Computed values

Crystal, Symmetry, Functional, Volume [Å³ per atom]
CdZn2S3, P3m1, Stillinger-Weber (force field), 21.4